Formula  Space group  System  Theory  Remark  Result
amorphous SiO₂ with 4.1 F atoms/nm²  -  F atom (in CF2; bonded to C; one of 2 alike) of reacted CF2 (inserted into a surface Si-O bond), adsorbate coverage of 0.69 per nm²  r2SCAN+rVV10  one small patch, and a learned potential made the glass; the surface is metastable, as it has a lower form; other products may be lower  r(F-C) 1.37 Å; z − z(top heavy atom of the adsorbate-free surface) -1.5 Å
4H-silicon carbide  P6₃mc  Mg_Si–Fᵢ, 4H structure, net charge 0, Cs-symmetric geometry  RPBE at r2SCAN's lattice  -  F-C bond distance at the defect site 1.457 Å; Mg-F bond distance at the defect site 1.793 Å